First-principles data

Formula & Space group & System & Theory & Remark & Result \\
\hline
monoclinic HfO2 & P21/c & Sc on Hf's site next to a vacancy of O, on the O site with 4 Hf neighbours at a mean 2.20 Å, net spin 1 μB at charge 0 and 0 μB at charge -1, in a metastable form at charge 0 & r2SCAN meta-GGA & - & generalised configuration coordinate offset ΔQ between the 0 and -1 charge states 2.72 amu^½ Å; maximum atomic displacement between charge states 0 and -1 0.10 angstrom \\
zinc-blende gallium arsenide & #216 & Sn$_{Ga}$–V$_{Ga}$ pair, net spin moment: 2 μB for charge 0, 1 μB for charge -1 & r2SCAN meta-GGA & depends on the cell's size & generalised configuration coordinate offset ΔQ between the 0 and -1 charge states 2.16 amu^½ Å; maximum atomic displacement between charge states 0 and -1 0.11 angstrom \\
low quartz (silica) & - & Ge$_{Si}$–Zr$_{Si}$ pair, net spin moment: 0 μB for charge 0, 1 μB for charge -1 & DD-r2SCAN & the same atoms are lower as another defect; the pair isn't bound at some charges & generalised configuration coordinate offset ΔQ between the 0 and -1 charge states 9.44 amu^½ Å; maximum atomic displacement between charge states 0 and -1 0.83 angstrom \\
alpha-aluminium oxide & R-3c & Bi at the Al position, spin state with total moment 1 μB for defect charge -1 and 0 μB for defect charge -2 & HISS & - & generalised configuration coordinate offset ΔQ between the -1 and -2 charge states 2.84 amu^½ Å; maximum atomic displacement between charge states -1 and -2 0.27 angstrom \\
beta-silicon nitride & - & C$_{Si}$–Ti$_{Si}$ pair, spin-polarized, total moment 0 μB at charge state 0 and 1 μB at charge state -1, not the lowest-energy structure but a metastable one at charge state -1 & r2SCAN meta-GGA & - & generalised configuration coordinate offset ΔQ between the 0 and -1 charge states 1.16 amu^½ Å; maximum atomic displacement between charge states 0 and -1 0.12 angstrom \\
4H-silicon carbide & #186 & V$_{C}$–H$_{i}$ pair, k configuration on the C sublattice, M(q = +1) = 0 μ_B, M(q = 0) = 1 μ_B & DD-r2SCAN & - & generalised configuration coordinate offset ΔQ between the +1 and 0 charge states 1.11 amu^½ Å; maximum atomic displacement between charge states +1 and 0 0.10 angstrom \\